Task: estimate the DFT (r2SCAN) result for C54-TiSi2(111)/Si(001) interface with N substituted for Si (incorporated dose: 1.12x10^14 at/cm2) (remark: another sort of site lies lower; an idealized interface; this method failed its lab check).
Answer: ΔSBH for electrons (doped − undoped) 0.08 eV